## Ca$_3$ZnGa [Cmcm]
r2SCAN results
average volume per atom: 27.8 Å3/atom

## Hf$_3$MnN [Cmcm]
r2SCAN results
average volume per atom: 16.4 Å3/atom

## K$_2$TiSe$_3$ [C2/c]
r²SCAN+rVV10 results
average volume per atom: 29.3 Å3/atom

## CrGeO$_4$ [Cmmm]
r²SCAN+U results
average volume per atom: 9.5 Å3/atom

## MnCu$_2$Zn$_8$ [P$\bar{1}$]
r2SCAN results
average volume per atom: 13.4 Å3/atom

## Ag$_2$Au$_3$In [Cmmm]
r2SCAN results
average volume per atom: 18.1 Å3/atom

## ErAlGe [Cmcm]
r2SCAN results
average volume per atom: 19.7 Å3/atom

## K$_2$YGaI$_6$ [R3]
r²SCAN+rVV10 results
average volume per atom: 43.0 Å3/atom

## HgSb$_2$S$_4$ [C2/m]
r²SCAN+rVV10 results
average volume per atom: 25.0 Å3/atom

## Cs2LiCo(CN)6 [Fm-3m]
r2SCAN results
average volume per atom: 17.9 Å3/atom

## AlI$_2$Cl [Cm]
r²SCAN+rVV10 results
average volume per atom: 36.7 Å3/atom

## La2CuMnO6 [C2/m]
r²SCAN+U results
average volume per atom: 11.8 Å3/atom